First-principles data

Formula, Space group, System, Functional, Result, measured
Hf3Ti2MoN6, Pm, -, MACE-MPA-0 (machine-learned potential), mean atomic volume 10.8 Å3/atom, -
β-NaFeO2-type MgN2Si, -, -, MACE-MPA-0+D3(BJ) (machine-learned potential), ΔHf -1.37 eV/atom, -
GePbS2, Pmc21, uniaxial strain ε = -1.5% along [100], r2SCAN+rVV10, average electron effective mass 0.33 m0, -
Al6As3P2Sb, P3m1, -, PET-OMat-S (machine-learned potential), GH 37.46 GPa; Hill-averaged Young's modulus 96.58 GPa; C11 133.0 GPa; C12 59.10 GPa; C13 42.84 GPa; C33 132.6 GPa, -
ordered LiTa0.5Nb0.5O3, Fm-3m, under an applied pressure of 5 GPa, r2SCAN, a-axis lattice constant 7.806 Å; mass per unit volume 5.359 g/cc; mean NN distance 2.112 Å; shortest Li–neighbor distance in the first coordination shell 2.760 Å; longest Li–X distance (X = first-shell neighbor) 2.760 Å; volume change -2.255 %, -
MoS2Se2Ti, P-6m2, -, PBE+D3(BJ), electronic DOS g(EF) 0.226 states/eV per atom, -
Ga2Ni3Sn2, Cm, uniaxial strain ε = +2% along [100], r2SCAN+rVV10, density of electronic states g(E) within roughly 0.2 eV on either side of the Fermi level 0.451 states/eV per atom, -
ordered Ga0.25Al0.75N, P-43m, -, PBE+D3, average electron effective mass 0.43 m0, -
NbO8TiV2, C2/m, (010) in-plane biaxial strain of +0.5%, PBE, net magnetization 0.25 μ_B/atom, -
MoNW, Imma, -, WC, calculated energy gap 0.00 eV, -
Cd4SSe2Te, Pm, +2% biaxial strain in the (001) plane, PET-MAD-S 1.6 (machine-learned potential), mean atomic volume 30.0 Å3/atom, -
Sr4Ti3O10, I4/mmm, +1.6% uniaxial strain along [100], PBEsol, length of lattice vector c 27.92 Å; mass per unit volume 5.068 g/cc; mean NN distance 2.100 Å; shortest O–neighbor distance in the first coordination shell 1.935 Å; longest O–X distance (X = first-shell neighbor) 1.978 Å; average transverse strain -0.356 %, "unstrained Sr4Ti3O10 (Ruddlesden-Popper, I4/mmm): a = 3.9, c = 28.1 Å"
ordered In1.5Ga0.5O3, R3, -, PBE0@PBE, calculated energy gap 3.66 eV, -
Hg4ScY3, Im-3m, -, PET-OMat-S (machine-learned potential), ΔHf -0.49 eV/atom, -
CaCu4Lu2Zr, R-3m, uniaxial strain ε = +0.75% along [0001], PBEsol, calculated energy gap 0.00 eV, -
MnCoPtNi, Pmmm, -, PBE, net magnetization 1.10 μ_B/atom, -
AsAu3S3, R3c, -, PET-MAD-S 1.6 (machine-learned potential), ΔHf -0.11 eV/atom, -
AlIn5N6, Amm2, at 1 GPa, rev-vdW-DF2, mass per unit volume 6.192 g/cc; mean NN distance 2.020 Å; ⟨d⟩ from the In site to its 3 NNs 2.080 Å, -
MgS, P3m1, -, r2SCAN, lowest optical phonon frequency at Γ (imaginary shown as negative) 36.64 cm-1; ⟨ε∞⟩ 3.760; polarization-averaged long-wavelength refractive index 1.939; linear birefringence (e-ray index minus o-ray index) 0.005, "MgS (B1, Fm-3m): refractive index 2.271 (at 589 nm); MgS (rock-salt, Fm-3m): electronic permittivity 5.11"
ferroelectric LiTaO3, R3c, +2.25% biaxial strain in the (0001) plane, PBEsol, lowest optical phonon frequency at Γ (imaginary shown as negative) 131.3 cm-1, -
VGe3, Pm-3n, +0.75% uniaxial strain along [111], PBEsol, a-axis lattice constant 5.014 Å; mass per unit volume 7.082 g/cc; mean NN distance 2.578 Å; shortest Ge–neighbor distance in the first coordination shell 2.507 Å; longest Ge–X distance (X = first-shell neighbor) 3.087 Å; average transverse strain -0.389 %, -
AsO5Ta, Pnma, -, PET-MAD-S 1.6 (machine-learned potential), mean atomic volume 15.8 Å3/atom, -
ZrHf3O8, P2/m, on the lattice of ZrTi3O8, LDA, calculated minimum vertical band gap 4.211 eV, -
MgZnNI, R3m, at 8 GPa, PBE, volume change -9.655 %, -